Relaxed structures from a DFT study of interstitial N at the perfect screw dislocation in Ge (Fd-3m)

They can include metastable forms and reference structures, such as a clean host or a free molecule. Learned potentials proposed many of the starting structures, and made any amorphous part.

The defect in the dipole's cell (Ge576N, charge -3), relaxed in r2SCAN:
577
Lattice="21.2816 -19.7002 2.0054 20.7081 19.7002 -2.014 0 0 16.0607" pbc="T T T"
Ge 30.173 10.252 -1.009
Ge 27.84 9.477 -0.769
Ge 13.866 6.905 -0.656
Ge 13.873 9.364 -0.72
Ge 25.525 6.192 -0.559
Ge 16.19 10.209 -0.579
Ge 23.177 10.288 -0.563
Ge 25.49 13.597 -0.604
Ge 18.556 6.136 -0.483
Ge 20.87 6.982 -0.473
Ge 20.861 9.442 -0.515
Ge 16.188 12.67 -0.548
Ge 23.172 12.749 -0.511
Ge 18.503 13.511 -0.467
Ge 18.587 3.679 -0.334
Ge 18.475 15.97 -0.328
Ge 20.78 16.826 -0.306
Ge 20.715 19.282 -0.051
Ge 16.445 0.377 -0.029
Ge 40.801 0.404 0.01
Ge 30.093 0.499 0.023
Ge 14.188 -0.48 0.06
Ge 5.838 0.488 0.107
Ge 25.762 -3.656 0.408
Ge 14.119 -2.942 0.37
Ge 5.706 2.933 0.38
Ge 36.043 3.605 0.389
Ge 33.723 2.732 0.517
Ge 28.077 -2.807 0.557
Ge 8.039 3.676 0.62
Ge 11.825 -6.296 0.74
Ge 11.84 -3.875 0.653
Ge 8.047 6.156 0.731
Ge 30.462 -6.956 0.874
Ge 31.349 6.959 0.871
Ge 31.356 9.42 0.947
Ge 10.36 9.426 1.007
Ge 9.471 -6.989 1.074
Ge 10.363 6.959 1.084
Ge 32.77 -6.127 1.229
Ge 29.004 6.234 1.21
Ge 12.696 10.204 1.236
Ge 32.75 -3.636 1.342
Ge 29.02 3.801 1.278
Ge 26.677 10.294 1.286
Ge 26.678 12.762 1.349
Ge 7.067 -2.763 1.438
Ge 12.752 2.794 1.404
Ge 15.053 6.103 1.4
Ge 17.366 9.402 1.445
Ge 24.352 9.472 1.427
Ge 15.011 13.49 1.446
Ge 22.044 6.167 1.542
Ge 17.372 6.942 1.496
Ge 24.359 7.011 1.459
Ge 19.683 10.245 1.491
Ge 19.674 12.704 1.533
Ge 21.986 13.55 1.521
Ge 4.756 -3.634 1.576
Ge 35.098 -2.931 1.586
N 30.842 0.064 1.607
Ge 26.725 2.91 1.591
Ge 15.069 3.642 1.562
Ge 10.754 -0.57 1.677
Ge 19.764 2.857 1.708
Ge 22.07 3.707 1.683
Ge 21.953 16.009 1.669
Ge 34.924 -0.487 1.865
Ge 26.698 0.448 1.93
Ge 17.54 -0.454 2.039
Ge 24.42 -0.388 1.999
Ge 2.289 0.444 1.992
Ge 12.97 0.368 1.976
Ge 19.841 0.403 1.986
Ge 37.26 0.366 1.987
Ge 6.966 -0.336 2.138
Ge 20.034 -16.84 2.274
Ge 22.338 -15.981 2.294
Ge 22.244 -3.693 2.3
Ge 17.596 -2.912 2.272
Ge 24.551 -2.839 2.347
Ge 37.241 2.817 2.345
Ge 22.318 -13.522 2.431
Ge 19.955 -7 2.435
Ge 22.27 -6.152 2.448
Ge 15.291 -3.76 2.378
Ge 4.537 3.751 2.392
Ge 17.645 -12.772 2.473
Ge 24.633 -12.676 2.513
Ge 17.644 -10.309 2.524
Ge 24.635 -10.215 2.543
Ge 19.96 -9.461 2.478
Ge 15.299 -6.216 2.521
Ge 15.324 -13.622 2.562
Ge 26.963 -6.906 2.621
Ge 10.627 -2.9 2.599
Ge 12.981 -9.503 2.728
Ge 26.952 -9.367 2.682
Ge 12.986 -7.051 2.735
Ge 29.321 -3.615 2.697
Ge 32.54 3.629 2.657
Ge 29.301 -6.094 2.818
Ge 9.196 3.01 2.752
Ge 32.541 6.095 2.8
Ge 9.099 0.6 3.049
Ge 30.176 10.262 3.01
Ge 33.976 -7.04 3.23
Ge 8.301 -6.125 3.151
Ge 30.156 0.595 3.19
Ge 11.548 6.114 3.161
Ge 8.319 -3.652 3.286
Ge 30.197 3.01 3.254
Ge 11.546 3.644 3.317
Ge 27.849 7.01 3.277
Ge 13.868 9.396 3.294
Ge 27.846 9.473 3.268
Ge 31.613 -2.793 3.377
Ge 13.872 6.932 3.362
Ge 16.192 10.216 3.435
Ge 23.173 10.28 3.449
Ge 25.485 13.585 3.397
Ge 18.547 6.129 3.528
Ge 25.526 6.195 3.462
Ge 20.863 6.975 3.538
Ge 20.857 9.435 3.496
Ge 16.185 12.674 3.463
Ge 23.169 12.741 3.5
Ge 18.499 13.518 3.548
Ge 36.276 -3.751 3.591
Ge 3.548 -2.833 3.642
Ge 16.264 2.817 3.628
Ge 25.549 3.738 3.592
Ge 38.585 -2.91 3.7
Ge 23.243 2.893 3.712
Ge 18.576 3.668 3.676
Ge 18.475 15.978 3.687
Ge 20.779 16.829 3.712
Ge 38.524 -0.45 3.931
Ge 27.968 -0.339 3.943
Ge 3.383 -0.387 3.989
Ge 21.011 -0.42 4.02
Ge 16.306 0.369 3.991
Ge 23.297 0.438 3.986
Ge 33.939 0.36 4.031
Ge 40.828 0.403 3.99
Ge 20.699 19.283 3.986
Ge 13.989 -0.498 4.107
Ge 5.637 0.473 4.086
Ge 23.517 -16.802 4.274
Ge 18.848 -16.033 4.313
Ge 18.766 -3.73 4.297
Ge 21.071 -2.875 4.275
Ge 21.142 -12.721 4.448
Ge 18.788 -6.189 4.436
Ge 25.744 -3.643 4.425
Ge 14.118 -2.944 4.384
Ge 5.705 2.933 4.395
Ge 36.061 3.637 4.421
Ge 18.826 -13.572 4.459
Ge 25.805 -13.493 4.525
Ge 21.137 -10.26 4.488
Ge 16.476 -9.493 4.547
Ge 23.455 -9.415 4.534
Ge 16.474 -7.033 4.516
Ge 23.451 -6.954 4.483
Ge 14.158 -12.794 4.62
Ge 25.77 -6.107 4.582
Ge 11.786 -3.688 4.631
Ge 28.055 -2.777 4.555
Ge 31.754 -0.546 4.562
Ge 33.746 2.788 4.57
Ge 28.128 -12.678 4.694
Ge 14.161 -10.338 4.686
Ge 28.131 -10.221 4.705
Ge 11.78 -6.168 4.742
Ge 7.983 3.863 4.674
Ge 8.002 6.283 4.76
Ge 30.472 -6.977 4.888
Ge 31.352 6.944 4.879
Ge 30.461 -9.438 4.964
Ge 10.366 9.429 5.023
Ge 31.353 9.41 4.957
Ge 9.465 -6.973 5.099
Ge 10.359 6.97 5.093
Ge 32.826 -6.284 5.229
Ge 32.825 -3.861 5.292
Ge 29.029 6.165 5.255
Ge 12.7 10.203 5.28
Ge 26.661 10.316 5.296
Ge 7.074 -2.803 5.417
Ge 12.762 2.756 5.448
Ge 29.027 3.696 5.357
Ge 15.051 6.088 5.411
Ge 24.346 9.472 5.442
Ge 26.66 12.773 5.365
Ge 17.369 6.937 5.511
Ge 24.35 7.011 5.473
Ge 17.365 9.399 5.458
Ge 19.684 10.244 5.503
Ge 19.678 12.705 5.544
Ge 15.022 13.482 5.469
Ge 21.993 13.555 5.533
Ge 4.76 -3.654 5.577
Ge 35.109 -2.938 5.606
Ge 26.704 2.919 5.617
Ge 15.076 3.621 5.58
Ge 22.035 6.17 5.555
Ge 9.066 0.556 5.693
Ge 19.755 2.858 5.718
Ge 22.062 3.711 5.694
Ge 21.963 16.016 5.681
Ge 35.198 -0.474 5.922
Ge 26.79 0.467 5.919
Ge 17.536 -0.457 6.002
Ge 6.851 -0.381 6.002
Ge 24.485 -0.386 6.022
Ge 19.82 0.402 5.971
Ge 37.453 0.374 6.014
Ge 12.855 0.326 6.137
Ge 2.288 0.441 6.057
Ge 20.039 -16.844 6.28
Ge 22.344 -15.991 6.303
Ge 22.245 -3.688 6.321
Ge 17.587 -2.912 6.279
Ge 22.323 -13.531 6.443
Ge 15.285 -3.765 6.398
Ge 24.553 -2.835 6.372
Ge 37.276 2.819 6.356
Ge 4.535 3.748 6.404
Ge 17.652 -12.759 6.492
Ge 24.637 -12.684 6.529
Ge 17.648 -10.3 6.541
Ge 19.964 -9.454 6.496
Ge 19.958 -6.995 6.455
Ge 15.299 -6.222 6.529
Ge 22.273 -6.147 6.466
Ge 15.335 -13.602 6.591
Ge 24.631 -10.228 6.557
Ge 26.953 -6.949 6.628
Ge 9.196 2.883 6.619
Ge 12.975 -9.502 6.712
Ge 26.957 -9.413 6.691
Ge 12.977 -7.041 6.699
Ge 29.28 -3.666 6.684
Ge 32.506 3.624 6.703
Ge 29.28 -6.134 6.824
Ge 10.627 -3.021 6.761
Ge 32.519 6.099 6.827
Ge 30.172 10.254 7.02
Ge 31.776 -0.658 7.091
Ge 10.725 -0.612 7.06
Ge 8.28 -6.121 7.174
Ge 11.529 6.105 7.17
Ge 33.986 -7.044 7.293
Ge 8.279 -3.654 7.332
Ge 31.64 -3.071 7.262
Ge 11.507 3.633 7.3
Ge 27.829 7.046 7.256
Ge 13.877 9.355 7.307
Ge 27.834 9.493 7.261
Ge 30.193 2.871 7.371
Ge 13.868 6.899 7.372
Ge 25.488 13.6 7.423
Ge 18.553 6.137 7.545
Ge 25.52 6.199 7.473
Ge 20.859 9.444 7.514
Ge 16.192 10.204 7.451
Ge 23.175 10.29 7.465
Ge 16.193 12.664 7.482
Ge 23.17 12.751 7.519
Ge 36.288 -3.761 7.601
Ge 3.568 -2.835 7.648
Ge 25.531 3.741 7.617
Ge 20.867 6.984 7.555
Ge 18.507 13.508 7.564
Ge 38.592 -2.913 7.725
Ge 16.279 2.826 7.654
Ge 23.226 2.895 7.724
Ge 18.584 3.679 7.694
Ge 18.482 15.966 7.703
Ge 20.785 16.825 7.725
Ge 33.905 0.316 7.907
Ge 38.557 -0.458 8.001
Ge 3.522 -0.385 8.011
Ge 20.968 -0.42 8.019
Ge 27.846 -0.393 8.028
Ge 16.442 0.378 7.998
Ge 23.263 0.437 7.97
Ge 40.83 0.407 8.033
Ge 20.724 19.281 7.982
Ge 14.186 -0.479 8.088
Ge 5.836 0.487 8.135
Ge 23.511 -16.8 8.298
Ge 18.87 -16.022 8.326
Ge 18.756 -3.726 8.31
Ge 21.06 -2.875 8.289
Ge 30.062 0.549 8.334
Ge 25.749 -3.66 8.438
Ge 14.118 -2.941 8.399
Ge 5.705 2.932 8.41
Ge 36.071 3.619 8.424
Ge 18.838 -13.565 8.471
Ge 25.807 -13.495 8.548
Ge 21.15 -12.718 8.459
Ge 21.141 -10.26 8.501
Ge 23.458 -9.416 8.548
Ge 16.464 -7.035 8.533
Ge 23.451 -6.957 8.498
Ge 18.778 -6.187 8.451
Ge 14.143 -12.783 8.639
Ge 16.47 -9.494 8.564
Ge 25.772 -6.122 8.592
Ge 28.068 -2.818 8.587
Ge 33.759 2.75 8.556
Ge 8.038 3.673 8.65
Ge 14.143 -10.313 8.7
Ge 11.84 -3.874 8.683
Ge 28.123 -12.662 8.761
Ge 28.127 -10.21 8.752
Ge 11.825 -6.295 8.77
Ge 8.046 6.151 8.762
Ge 30.468 -6.975 8.902
Ge 31.348 6.968 8.902
Ge 30.465 -9.439 8.982
Ge 10.362 9.416 9.04
Ge 31.356 9.428 8.976
Ge 9.47 -6.987 9.103
Ge 10.363 6.952 9.116
Ge 28.994 6.277 9.241
Ge 32.798 -6.211 9.262
Ge 28.992 3.854 9.32
Ge 12.704 10.175 9.274
Ge 26.671 10.309 9.315
Ge 32.805 -3.751 9.361
Ge 12.751 2.795 9.436
Ge 15.052 6.104 9.433
Ge 26.674 12.772 9.378
Ge 7.066 -2.762 9.467
Ge 17.372 6.941 9.527
Ge 24.352 7.018 9.488
Ge 17.366 9.401 9.477
Ge 24.348 9.478 9.457
Ge 19.682 10.245 9.522
Ge 15.02 13.477 9.48
Ge 4.754 -3.632 9.605
Ge 35.124 -2.95 9.617
Ge 26.71 2.92 9.621
Ge 15.069 3.643 9.594
Ge 22.039 6.171 9.572
Ge 19.673 12.704 9.567
Ge 21.986 13.551 9.554
Ge 10.753 -0.568 9.706
Ge 19.756 2.858 9.738
Ge 22.061 3.711 9.714
Ge 21.952 16.009 9.703
Ge 35.052 -0.498 9.906
Ge 26.641 0.454 9.948
Ge 24.377 -0.394 10.029
Ge 2.295 0.443 10.025
Ge 12.97 0.369 10.006
Ge 19.826 0.404 10.017
Ge 37.349 0.369 10.015
Ge 17.529 -0.454 10.069
Ge 6.963 -0.336 10.169
Ge 20.042 -16.839 10.302
Ge 22.344 -15.98 10.323
Ge 22.237 -3.696 10.332
Ge 17.593 -2.911 10.303
Ge 15.288 -3.759 10.409
Ge 24.542 -2.841 10.377
Ge 37.262 2.82 10.379
Ge 4.539 3.75 10.423
Ge 22.32 -13.522 10.461
Ge 17.653 -12.767 10.504
Ge 24.634 -12.678 10.544
Ge 19.963 -9.459 10.508
Ge 19.954 -7 10.466
Ge 22.268 -6.153 10.479
Ge 15.334 -13.612 10.595
Ge 17.646 -10.306 10.555
Ge 24.633 -10.219 10.572
Ge 26.958 -6.918 10.649
Ge 15.299 -6.215 10.552
Ge 10.626 -2.898 10.629
Ge 26.95 -9.376 10.712
Ge 29.315 -3.653 10.718
Ge 32.549 3.643 10.687
Ge 12.982 -9.5 10.758
Ge 12.986 -7.049 10.766
Ge 29.297 -6.124 10.844
Ge 9.195 3.01 10.784
Ge 32.541 6.109 10.832
Ge 30.097 0.604 10.945
Ge 30.175 10.269 11.04
Ge 9.098 0.6 11.08
Ge 8.3 -6.121 11.181
Ge 30.199 3.015 11.246
Ge 11.548 6.113 11.195
Ge 33.994 -7.078 11.272
Ge 8.318 -3.65 11.316
Ge 11.545 3.643 11.35
Ge 27.836 7.04 11.304
Ge 13.869 9.393 11.339
Ge 27.84 9.494 11.296
Ge 31.645 -2.94 11.355
Ge 13.873 6.929 11.4
Ge 25.485 13.587 11.431
Ge 25.521 6.204 11.489
Ge 20.857 9.436 11.529
Ge 16.193 10.213 11.47
Ge 23.173 10.282 11.482
Ge 16.185 12.67 11.502
Ge 23.169 12.742 11.533
Ge 36.286 -3.765 11.626
Ge 25.537 3.747 11.619
Ge 18.547 6.129 11.561
Ge 20.862 6.977 11.57
Ge 18.499 13.517 11.583
Ge 38.593 -2.916 11.734
Ge 3.548 -2.834 11.675
Ge 16.263 2.819 11.662
Ge 23.234 2.895 11.741
Ge 18.574 3.669 11.709
Ge 18.472 15.977 11.727
Ge 20.776 16.829 11.747
Ge 27.973 -0.335 11.903
Ge 38.549 -0.457 11.979
Ge 3.381 -0.387 12.025
Ge 20.995 -0.42 12.05
Ge 16.304 0.37 12.026
Ge 23.274 0.44 12.017
Ge 34.017 0.368 12.003
Ge 40.844 0.402 12.03
Ge 20.695 19.282 12.031
Ge 13.987 -0.496 12.14
Ge 5.636 0.473 12.119
Ge 31.81 -0.605 12.185
Ge 23.518 -16.803 12.305
Ge 18.864 -16.028 12.345
Ge 18.764 -3.73 12.328
Ge 21.069 -2.875 12.307
Ge 25.752 -3.633 12.449
Ge 14.118 -2.942 12.415
Ge 5.704 2.934 12.427
Ge 18.833 -13.568 12.49
Ge 21.148 -12.717 12.479
Ge 21.141 -10.256 12.519
Ge 16.474 -7.032 12.547
Ge 23.456 -6.949 12.512
Ge 18.788 -6.189 12.467
Ge 36.069 3.638 12.45
Ge 25.805 -13.494 12.556
Ge 16.477 -9.491 12.578
Ge 23.459 -9.411 12.564
Ge 25.776 -6.102 12.61
Ge 28.071 -2.77 12.572
Ge 33.755 2.789 12.592
Ge 14.162 -12.79 12.651
Ge 28.128 -12.681 12.724
Ge 14.162 -10.335 12.716
Ge 28.129 -10.225 12.736
Ge 11.786 -3.686 12.661
Ge 7.983 3.864 12.705
Ge 11.78 -6.165 12.772
Ge 8.002 6.284 12.792
Ge 30.467 -6.985 12.922
Ge 31.354 6.956 12.907
Ge 30.459 -9.444 12.994
Ge 31.354 9.419 12.986
Ge 9.464 -6.967 13.129
Ge 10.358 6.974 13.125
Ge 10.364 9.434 13.058
Ge 32.826 -6.307 13.254
Ge 32.832 -3.892 13.336
Ge 29.028 6.179 13.255
Ge 12.693 10.218 13.319
Ge 26.661 10.316 13.333
Ge 7.075 -2.802 13.449
Ge 29.032 3.717 13.352
Ge 15.052 6.088 13.448
Ge 26.662 12.773 13.4
Ge 12.763 2.756 13.481
Ge 17.37 6.936 13.545
Ge 24.351 7.012 13.506
Ge 17.366 9.399 13.493
Ge 24.346 9.472 13.474
Ge 19.685 10.244 13.537
Ge 15.014 13.488 13.502
Ge 4.76 -3.652 13.61
Ge 35.107 -2.939 13.626
Ge 26.711 2.928 13.627
Ge 15.077 3.621 13.615
Ge 22.036 6.17 13.587
Ge 19.678 12.705 13.578
Ge 21.993 13.555 13.566
Ge 9.068 0.557 13.725
Ge 22.062 3.712 13.727
Ge 21.963 16.016 13.714
Ge 19.756 2.858 13.751
Ge 26.808 0.479 13.919
Ge 17.537 -0.456 14.036
Ge 35.166 -0.476 13.969
Ge 6.853 -0.38 14.034
Ge 24.499 -0.38 14.023
Ge 19.821 0.402 14.008
Ge 37.43 0.366 14.038
Ge 2.287 0.441 14.096
Ge 12.857 0.326 14.171
Ge 20.044 -16.844 14.315
Ge 22.347 -15.991 14.335
Ge 22.253 -3.683 14.348
Ge 17.588 -2.911 14.31
Ge 15.286 -3.763 14.429
Ge 24.564 -2.828 14.401
Ge 37.27 2.813 14.389
Ge 4.535 3.75 14.436
Ge 22.325 -13.53 14.475
Ge 17.655 -12.757 14.522
Ge 19.966 -9.451 14.527
Ge 19.961 -6.992 14.485
Ge 22.277 -6.143 14.496
Ge 15.338 -13.6 14.621
Ge 24.639 -12.683 14.56
Ge 17.65 -10.297 14.571
Ge 24.632 -10.226 14.588
Ge 15.3 -6.22 14.559
Ge 12.976 -9.497 14.742
Ge 26.957 -9.411 14.72
Ge 12.978 -7.037 14.729
Ge 26.953 -6.945 14.658
Ge 29.275 -3.658 14.706
Ge 31.7 -0.63 14.714
Ge 9.197 2.884 14.65
Ge 32.505 3.642 14.72
Ge 10.628 -3.021 14.792
Ge 29.277 -6.126 14.853
Ge 32.525 6.11 14.851
Ge 10.726 -0.611 15.093
Ge 8.281 -6.121 15.206
Ge 31.619 -2.999 15.234
Ge 11.528 6.108 15.201
Ge 33.971 -7.022 15.34
Ge 30.193 2.878 15.327
Ge 11.507 3.635 15.331
Ge 27.839 7.024 15.287
Ge 8.28 -3.654 15.363
Ge 36.27 -3.755 15.636
Ge 25.545 3.734 15.644
Ge 3.568 -2.835 15.681
Ge 16.282 2.824 15.686
Ge 38.576 -2.909 15.759
Ge 23.237 2.893 15.752
Ge 33.751 0.296 15.888
Ge 38.515 -0.454 16.043
Ge 3.523 -0.385 16.046
Ge 20.991 -0.418 16.048
Ge 27.852 -0.389 16.025
Ge 23.295 0.436 15.997
Ge 23.511 -16.8 16.332
Ge 18.762 -3.723 16.34
Ge 21.068 -2.872 16.318
Ge 18.865 -16.025 16.357
Ge 18.835 -13.567 16.503
Ge 21.148 -12.719 16.49
Ge 21.141 -10.26 16.532
Ge 23.454 -6.955 16.529
Ge 18.781 -6.184 16.481
Ge 25.808 -13.492 16.58
Ge 16.472 -9.49 16.594
Ge 23.458 -9.414 16.579
Ge 16.467 -7.032 16.563
Ge 25.773 -6.117 16.622
Ge 14.146 -12.775 16.667
Ge 14.146 -10.308 16.729
Ge 28.123 -12.656 16.792
Ge 28.127 -10.202 16.783
Ge 30.463 -9.424 17.013
